Computed values

DFT (LDA) run on LaAlB2O6 (R-3), Ca substituting for La, 1 in 4 finished: total spin magnetic moment of the cell = 1 μ_B, maximum local spin moment = 0.070 μ_B
DFT (PBEsol) run on Ga3AlN4 (I-42m), neutral Ga vacancy (site 2 of 2), 32-atom cell (remark: doubtful: the moment doesn't fit the electron count, so bands are partly filled on this k-mesh) finished: total spin magnetic moment of the cell = 0.875 μ_B, maximum local spin moment = 0.151 μ_B
DFT (LDA) run on Ga3SiCN3 (Pm), neutral C vacancy, 32-atom cell (remark: doubtful: the moment doesn't fit the electron count, so bands are partly filled on this k-mesh) finished: total spin magnetic moment of the cell = 1.855 μ_B, maximum local spin moment = 0.278 μ_B
r2SCAN+rVV10 run on BiAlO3 (P4mm, tetragonal), substitutional germanium on the bismuth site, 1 in 8 finished: total spin magnetic moment of the cell = 1 μ_B, maximum local spin moment = 0.217 μ_B
vdW-DF2 run on alpha-AgGaO2 (R-3m), Ge substituting for Ag, 1 in 7 (remark: doubtful) finished: total spin magnetic moment of the cell = 0.481 μ_B, maximum local spin moment = 0.191 μ_B
AM05 run on Mg2SiO4 (P-3m1, trigonal), substitutional boron on the silicon site, 1 in 6 finished: total spin magnetic moment of the cell = 1 μ_B, maximum local spin moment = 0.243 μ_B
HLE17 run on K3AlO3 (C2/m, monoclinic), substitutional germanium on the aluminum site, 1 in 4 finished: total spin magnetic moment of the cell = 1 μ_B, maximum local spin moment = 0.206 μ_B
DFT (PBEsol) run on Mg5Zn3O8 (P2/m), Ag substituting for Mg (site 3 of 3), 1 in 10 finished: total spin magnetic moment of the cell = 1 μ_B, maximum local spin moment = 0.385 μ_B
DFT (PBEsol) run on Sc5GaN6 (C2/m), neutral Sc vacancy (site 1 of 3), 36-atom cell (remark: doubtful) finished: total spin magnetic moment of the cell = 0.095 μ_B, maximum local spin moment = 0.017 μ_B
r2SCAN+D3(BJ) run on ramsdellite TiO2 (Pnma), La substituting for Ti, 1 in 8 finished: total spin magnetic moment of the cell = 1 μ_B, maximum local spin moment = 0.444 μ_B
r2SCAN+D3(BJ)-ATM run on CsKSiH6 (F-43m, cubic), substitutional indium on the silicon site, 1 in 8 finished: total spin magnetic moment of the cell = 1 μ_B, maximum local spin moment = 0.117 μ_B
DFT (LDA) run on Na3InSb2 (P21/c, monoclinic), substitutional tin on the antimony site (site 3 of 4), 1 in 16 (remark: doubtful) finished: total spin magnetic moment of the cell = 0.225 μ_B, maximum local spin moment = 0.037 μ_B
DFT (PBEsol) run on cotunnite HfO2 (Pnma), Gd substituting for Hf, 12.5% Gd (remark: doubtful) finished: total spin magnetic moment of the cell = 6.387 μ_B, maximum local spin moment = 6.794 μ_B
rVV10 run on skippenite (Bi2Se2Te), substitutional ruthenium on the bismuth site, 1 in 14 (remark: doubtful: the moment doesn't fit the electron count, so bands are partly filled on this k-mesh) finished: total spin magnetic moment of the cell = 0.750 μ_B, maximum local spin moment = 0.413 μ_B
r2SCAN+rVV10 run on Se2S (P21, monoclinic), substitutional chlorine on the selenium site (site 2 of 2), 1 in 24 finished: total spin magnetic moment of the cell = 1 μ_B, maximum local spin moment = 0.308 μ_B
r2SCAN+rVV10 run on TlGeVCl6 (P312, trigonal), neutral interstitial vanadium, 27-atom cell finished: total spin magnetic moment of the cell = 11 μ_B, maximum local spin moment = 2.442 μ_B